Relaxed structures from a DFT study of Pd on Ti's site in SrTiO3 (I4/mcm)

They can include metastable forms, forms that only their symmetry keeps from distorting, and reference structures, such as a clean host or a free molecule. Many lattices were held, and may come from another functional. Learned potentials proposed many of the starting structures, and made any amorphous part.

A supercell with the defect (78 O, 1 Pd, 26 Sr and 25 Ti atoms, charge -2, net moment 2 μB), relaxed in HSE06:
130
Lattice="11.0356 -5.5178 0 8.2767 8.2767 3.913 -2.7588 2.759 11.7386" pbc="T T T"
O 10.993 -0.043 1.947
Sr 11.041 -2.757 1.963
O 8.289 -2.681 1.955
Sr 2.764 -0.015 1.976
O 5.45 -0.035 1.96
Sr 8.276 -0.003 1.974
Sr 5.539 2.757 1.963
O 2.846 2.868 1.971
O 17.664 1.428 3.803
O 12.283 1.491 3.83
O 9.548 -4.233 3.945
Ti 8.273 -2.761 3.937
O 6.97 -1.282 3.919
O 12.504 -1.291 3.912
Ti 5.528 0.024 3.921
Ti 11.024 0.019 3.93
O 9.525 1.229 3.914
O 15.002 1.208 3.921
O 4.01 1.262 3.906
O 1.277 1.465 3.854
O 6.78 1.463 3.86
Ti 2.784 2.785 3.912
Ti 8.3 2.79 3.907
Ti 13.782 2.767 3.912
O 7.011 4.22 3.923
O 12.564 4.223 3.924
Ti 11.031 5.533 3.892
Ti 5.501 5.551 3.898
O 9.582 6.602 3.919
Pd 8.276 8.276 3.915
O 4.223 -1.488 3.976
O 9.752 -1.489 3.963
O 9.801 3.941 3.982
O 4.228 3.987 4.038
O 15.296 4.011 3.967
O 8.205 -2.801 5.83
O 11.106 0.068 5.847
Sr 11.039 -2.753 5.866
Sr 2.765 0.006 5.875
Sr 8.257 0.007 5.868
Sr 13.789 -0.002 5.882
O 5.529 0.067 5.86
O 2.682 2.703 5.885
O 8.231 2.711 5.876
O 13.761 2.695 5.866
Sr 5.536 2.761 5.885
Sr 11.05 2.756 5.889
Sr 16.561 2.76 5.877
Sr 8.279 5.522 5.879
O 11.103 5.526 5.896
Sr 13.798 5.526 5.879
O 5.568 5.559 5.9
O 8.183 8.154 6.026
O 9.588 -1.265 7.673
O 15.085 4.223 7.732
Ti 8.269 -2.782 7.837
O 6.791 -1.444 7.78
Ti 5.512 -0.017 7.836
Ti 11.019 -0.022 7.835
O 4.212 1.485 7.818
O 9.743 1.472 7.823
O 15.268 1.461 7.834
Ti 2.773 2.76 7.818
Ti 8.278 2.759 7.826
Ti 13.783 2.758 7.831
O 6.807 4.045 7.834
O 12.337 4.031 7.84
O 1.282 4.057 7.825
O 4.039 4.218 7.777
O 9.567 4.218 7.775
Ti 5.536 5.54 7.816
Ti 11.045 5.535 7.816
Ti 8.285 8.299 7.818
O 1.464 1.294 7.926
O 6.981 1.299 7.883
O 12.511 1.298 7.88
O 9.76 6.961 7.876
O 6.963 6.782 7.986
O 8.366 -2.638 9.63
Sr 2.757 -0.008 9.775
O 5.448 -0.01 9.761
Sr 8.275 -0.006 9.775
O 10.983 -0.041 9.758
Sr -0.009 2.758 9.777
O 2.79 2.822 9.793
Sr 5.505 2.762 9.765
O 8.319 2.805 9.782
Sr 11.018 2.755 9.769
O 13.867 2.813 9.774
O 5.444 5.448 9.811
O 11.02 5.45 9.798
Sr 2.764 5.52 9.772
Sr 8.296 5.51 9.787
Sr 13.79 5.511 9.778
Sr 5.513 8.272 9.788
O 8.346 8.318 9.827
O 12.323 1.53 11.621
O 6.969 -1.088 11.738
O 3.986 1.294 11.734
O 9.539 1.297 11.734
O 1.254 1.504 11.689
O 6.75 1.574 11.675
Ti 8.257 2.728 11.745
Ti 13.769 2.731 11.738
Ti 2.775 2.753 11.737
O 1.548 4.309 11.736
O 7.024 4.287 11.743
Ti 5.532 5.501 11.721
Ti 11.028 5.494 11.729
O 4.046 6.808 11.746
O 9.58 6.8 11.738
O 6.797 7.005 11.693
O 12.326 7.003 11.682
Ti 8.283 8.279 11.717
O 7.002 9.749 11.711
Ti 5.525 -0.013 11.759
Ti 11.053 -0.035 11.752
O 4.266 4.026 11.828
O 9.769 4.054 11.798
O 15.272 4.052 11.802
O 12.539 4.255 11.752
O -1.114 4.091 11.855
O 13.705 2.649 13.688
Sr 11.016 2.762 13.689
Sr 8.279 5.521 13.68
Sr 13.79 5.533 13.676
O 5.557 5.56 13.711
O 11.1 5.552 13.699
O 8.261 8.196 13.702
Sr 5.512 8.275 13.69
